Computed values

Calculations on Li2Ca2SbBi (No. 187) with SG4 yield a V/N of 24.5 Å^3/atom.
With HSE06+D3, we obtain for TaSe2H (R3m) a computed lowest direct band-gap energy E_dir of 2.783 eV.
With EV93, we obtain for NaLiTe (No. 62) a computed lowest direct band-gap energy E_dir of 2.901 eV.
Calculations on CsKPdGe2 (No. 187) (biaxially strained by +2% in the (10-10) plane) with PET-OMAD-S (machine-learned potential) (remark: without LO-TO splitting) yield a highest-frequency Γ mode without LO–TO splitting of 342 cm^-1.